formula & symmetry & system & theory & remark & result \\
\hline
the reactant complex of the gas-phase protolysis TaBr5 + CH3CH(CH3)OH → Ta(CH3CH(CH3)O)Br4 + HBr & - & singlet & ωB97M-V//ωB97X-D3(BJ) & not checked against measurements & enthalpy at 298 K with respect to the infinitely separated reactants -98.5 kJ mol⁻¹ \\
dissociation of adsorbed CH3I into adsorbed CH3 and I on Si/Ti-terminated C54 TiSi2(131) (a < b < c setting) & - & - & harmonic transition-state theory on rev-vdW-DF2 & this method missed its lab check on barriers & log10 of the forward rate coefficient in s⁻¹ at 200 °C 9.0; log10 of the forward rate coefficient in s⁻¹ at 300 °C 9.5; log10 of the forward rate coefficient in s⁻¹ at 400 °C 9.9; base-10 logarithm of the per-site reverse rate constant in s⁻¹ at 300 °C and unit coverages -3.1; log10 γ at 300 °C, γ = reaction probability per gas-surface collision 0.0 \\
the reaction CH3OH* → CH3* + OH* on Rh(211) precovered with 9.4 CO per nm² & - & 1.07 nm² cell & harmonic transition-state theory on optB88-vdW//rev-vdW-DF2 & the same calculation in rev-vdW-DF2 missed its lab check on clean surfaces' barriers & log10 of the forward rate coefficient in s⁻¹ at 200 °C -8.0; log10 of the forward rate coefficient in s⁻¹ at 300 °C -4.4; log10 of the forward rate coefficient in s⁻¹ at 400 °C -1.8; log10(sr) at 300 °C, with sr the reactive sticking coefficient without blocking by the layer -15.4 \\
dangling orbital on indium coordinated by two As and one O in the vicinity of the interface that Al2O3 forms with the In-terminated (001) surface of InAs & - & 0.7 Å into the InAs from interface 2, the lower cation-terminated (001) face of InAs against Al2O3, total charge +1, reaction: In-H + H on an anion → bare In + H2 & HISS & one path at one site in one model; not checked against measurements & activation energy of the forward reaction 0.85 eV; reverse activation energy 0.11 eV; reaction energy ΔEr (EFS − EIS) 0.74 eV \\
pristine tungsten (110) substrate & - & surface W atom (bonded to 10 W, and to F of the adsorbate; 0.1 Å above the adsorbate-free surface's top heavy atom) beside intact adsorbed HF, surface coverage 0.88 nm⁻² & RPBE ΔSCF on r2SCAN+rVV10 geometries & its lab check passed, but had no case like this; at best metastable, as a reacted form is lower & W 4f7/2 core-level binding energy (CLBE, Fermi-level reference, aligned to one measured peak) 31.33 eV; EB(W 4f7/2) − EB(substrate W 4f7/2) -0.06 eV \\
amorphous MgSiO3 & - & reaction Si-O + HBr → Si-Br + H-O of one molecule with one Si-O bond, at one 1.73 Å bond picked as typical, with the attacked Si bonded to 4 O, and the leaving O to 2 Si and 1 Mg at angles of 120° and 132° to the bond & PBE0-D3(BJ) on r2SCAN+rVV10 geometries & a learned potential made the glass; the molecule falls apart with no barrier & calculated supercell band gap at Γ in the product state 6.23 eV \\
MoSi2 & I4/mmm & interstitial Si, in an open site, not as a dumbbell, lowest such form found & r2SCAN + dilute-defect thermodynamics with r2SCAN vibrations & not checked against measurements; may not be converged with the cell's size & log10 ceq (per lattice site) at 400 °C, stoichiometric composition -35.4; log10 ceq (per lattice site) at 400 °C, Mo-rich by 0.2 at.% -46.3; log10 ceq (per lattice site) at 400 °C, Si-rich by 0.2 at.% -28.1 \\
HCl-treated Si(111) (starting termination of one H per top Si, uptake of 3.5 HCl per nm²) & - & recoil ejection of H from the surface, H recoil perpendicular to and away from the surface, site 0.20 Å below the outermost atom, 1 H–Si surface bond, cell area 1.15 nm², 0 K & r2SCAN+rVV10 on r2SCAN geometries & the same calculation in r2SCAN missed its lab check on differences between elements' cohesive energies & unrelaxed removal energy of neutral H (all atoms fixed) 3.84 eV \\